Calculated properties

MACE-MPA-0 (machine-learned potential) run on tetragonal Ge₂LaMnTi (space group I4̄m2, #119) finished: bulk modulus B_0 = 85 GPa
MACE-MPA-0+D3(BJ) (machine-learned potential) run on monoclinic Cd₂O₄S (space group P2/c, #13) (remark: doubtful) finished: bulk modulus B_0 = 42 GPa
SevenNet-l3i5 (machine-learned potential) run on orthorhombic AlAu₅NiRu (space group Pmm2, #25) finished: bulk modulus B_0 = 155 GPa
DFT-PBEsol run on Ti2Mn2Ir2GaAl (space group P-4m2) finished: bulk modulus B_0 = 224 GPa